Calculated properties

Compound; Symmetry; Case; Theory; Magnetic moment [μB/atom]
AgNiI4; C2; +1.5% shear strain between [010] and [100]; GAM; 0.0
tetragonal Ti4WMn5; P4/mmm; -; DFT-LDA; 0.0